DFT results

Q: What does PBEsol give for Ru2PtNi in P2/m (at 6 GPa)?
A: The density of states within about 0.2 eV of the Fermi level is 1.502 states/eV per atom and the mean Fermi velocity is 3.066 10⁵ m/s.

When SrCoO3 (Pm-3m) is measured, the ordered moment is 2.5 μB (cubic perovskite, single crystal, for Co, high-pressure synthesis).
Task: estimate the PBEsol result for perovskite SrCoO₃.
Answer: density of states within about 0.2 eV of the Fermi level 0.634 states/eV per atom, spin polarisation near the Fermi level -74.09 % and largest spin moment on one atom 1.837 μB

Q: What does PBE give for TaNbW₂C₄ in #10?
A: The density of states within about 0.2 eV of the Fermi level is 0.411 states/eV per atom.

Task: estimate the PBE result for HfSi in #65.
Answer: density of states within about 0.2 eV of the Fermi level 0.468 states/eV per atom and mean Fermi velocity 4.993 10⁵ m/s